Computed values

dried amorphous SiO2, with strained, exposed Si and 1.4 free OH per nm², O atom (in C5HF6O2; bonded to C, and to Si of the surface) of reacted hexafluoroacetylacetone (enol) (split into C5HF6O2 (on Si) and H (on O)), coverage 0.69 per nm² by r2SCAN ΔSCF on r2SCAN+rVV10 geometries (remark: not checked against measurements; one small patch, and a learned potential made the glass; the surface is metastable, as it has a lower form; other products may be lower) => core-level O 1s binding-energy shift (relative to O bonded to C in gaseous Hhfac) 0.52 eV, initial-state part of the O 1s shift (relative to O bonded to C in gaseous Hhfac) 0.85 eV, final-state (screening) part of the O 1s shift (relative to O bonded to C in gaseous Hhfac) -0.33 eV
a-InGaZnO (In:Ga:Zn = 1:1:2), hydroxyl's O at interstitial H (charge -1; with two electrons trapped on metals) by r2SCAN ΔSCF (remark: a learned potential made the glass; without the cell's charged background, about 0.2 eV higher per unit of positive charge; some sites may ionize in a larger cell; some sites aren't minima in HSE06; most sites include a lasting rearrangement of the glass; most sites are probably less stable than at charge +1) => O 1s BE shift vs. the defect-free film's O mean (average of 21 sites) 1.13 eV, Eb(O 1s, lowest of 21 sites) − Eb(O 1s, defect-free film mean) 0.34 eV, maximum ΔEB(O 1s) over 21 sites, referenced to the mean for O in the defect-free film 1.87 eV, average O 1s chemical shift for oxygen bonded to 1 In, 1 Ga and 1 Zn (4 sites, relative to the mean oxygen binding energy in the defect-free film) 1.16 eV, chemical shift of the O 1s binding energy with respect to its average in the defect-free film, averaged over the 9 O atoms bound to 1 In and 2 Zn 1.04 eV
ordered Hf₀.₅Zr₀.₅O₂ [No. 7], Si–vacancy complex (SiHf–VO), polar orthorhombic phase, Hf and Zr in alternate (001) planes, charge 0, on the O site with 2 Hf at 2.04 to 2.13 Å and 1 Zr at 2.17 Å, atom: O with 1 Si at 1.69 Å and 2 Zr at 2.12 to 2.25 Å, 1.7 Å from the defect by PBEsol ΔSCF on r2SCAN geometries (remark: such values missed their lab check) => oxygen 1s core-electron binding energy minus its value at the same site in the defect-free lattice 0.75 eV, ΔEB(O 1s) relative to the perfect-crystal O site average 0.53 eV
bare NiSi(010), in the setting Pnma, whose b is the shortest axis, O atom (bonded to C, and to Si of the surface) of intact adsorbed acetic acid, coverage 0.89 per nm² by RPBE ΔSCF on r2SCAN+rVV10 geometries (remark: not checked against measurements; the thin slab distorts; the surface is metastable, as it has a lower form; at best metastable, as a reacted form is lower) => O 1s BE shift (after adding the work function of the surface without adsorbates, reference: O attached to C in AcOH vapor) -1.97 eV
2×1-reconstructed Si(100) slab with both atoms of every dimer singly Cl-terminated, O atom (in CH2O2; bonded to C, and to Si of the surface) of reacted HCOOH (inserted into a surface Si-Si bond), coverage 0.85 per nm² by r2SCAN ΔSCF on r2SCAN+rVV10 geometries (remark: not checked against measurements; other products may be lower) => O 1s core-level shift (CLS) from the line of O bound to C in gas-phase HCOOH -1.54 eV, initial-state part of BE(O 1s) − BE(1s of C-bonded O in HCOOH gas) 1.42 eV, core-hole screening part of the O 1s CLS relative to O bonded to C in an isolated HCOOH molecule -2.96 eV
HfO₂-covered Si(001), O atom (bonded to 4 Hf at 2.07 to 2.42 Å; 4.0 Å from the defect's centre; 2.9 Å into the amorphous HfO2 from the interface) at a Si dangling bond (backed by three Si) with Sb in place of the Si (charge 0; 0.3 Å into the Si from the interface) in a stack by r2SCAN ΔSCF on HSE06 geometries (remark: atoms' shifts narrowly missed their lab check; one small model of the interface) => O 1s BE shift (reference: mean peak position inside the amorphous HfO₂, defect absent) -0.09 eV
amorphous HfO2 with 6.7 OH per nm², O atom (bonded to C and Hf, and to Hf of the surface; accepting an H bond from O; one of 3 alike) of intact adsorbed Hf(OMe)4, coverage 0.84 per nm² by PBEsol ΔSCF on r2SCAN+rVV10 geometries (remark: not checked against measurements; one small patch, and a learned potential made the glass) => EB(O 1s) − EB(O 1s of O bonded to C and Hf in Hf(OMe)4 gas) -1.05 eV
amorphous InGaZnO₄, O atom (neighbours Ga at 1.86 Å (which has 3 O), In at 2.10 Å (6 O), In at 2.25 Å (6 O); 2.81 Å from the defect) at interstitial H (charge -1; as H on metal; nearest metals Ga at 1.6 Å, Zn at 2.9 Å, Ga at 3.2 Å, In at 3.2 Å and Ga at 3.3 Å) by r2SCAN ΔSCF (remark: not checked against measurements; a learned potential made the glass; usually not the lowest form at this charge; without the cell's charged background, about 0.2 eV higher per unit of positive charge) => O 1s chemical shift in binding energy, referenced to the average of all O sites in the defect-free film -0.62 eV